compound, symmetry, system, theory, remark, Fermi contact term for ⁶⁹Ga [MHz], axial hyperfine coupling constant b of ⁶⁹Ga (with A∥ = a + 2b) [MHz]
zinc-blende GaAs, F-43m, "O on As's site next to Sn on Ga's site, charge +1, spin 1/2, about C3v symmetry, nucleus: Ga with 4 As at 2.44 to 2.47 Å, 4.15 Å from the atom with the most spin, mean of 3 alike", DD-PBE0 on HSE06 geometries, this charge is never the stable one; the isotropic part lacks core polarization, 21.8, 6.45
wurtzite GaN, P63mc, "Be on Ga's site next to a vacancy of Ga, charge -1, spin 3/2, about C1 symmetry, nucleus: Ga with 4 N at 1.93 to 1.96 Å, 4.75 Å from the atom with the most spin", DD-PBE0 on HSE06 geometries, the isotropic part lacks core polarization, -30.7, 0.34